According to HSE06, Cs3RbAu4 (space group Pm-3m) has an E_form of -0.24 eV/atom.
According to PET-OMat-S (machine-learned potential), HfTi2V6Mn3 (space group Immm) has an E_form of -0.14 eV/atom.
At the AM05 level, MoV2C2 (space group R-3m) shows an E_form of -0.32 eV/atom.
According to OFR2, AlAuNi2 (space group No. 123) has an E_form of -0.38 eV/atom.
According to SG4, InZnZr2 (space group No. 123) has an E_form of -0.33 eV/atom.
At the MS-PBEl level, Rb2Na2SeTe (space group P4mm) shows an E_form of -1.09 eV/atom.
According to BEEF-vdW, FeNbO6V (space group No. 1) has an E_form of -2.20 eV/atom.
At the AM05 level, AuNb2Ta3 (space group No. 123) shows an E_form of -0.02 eV/atom.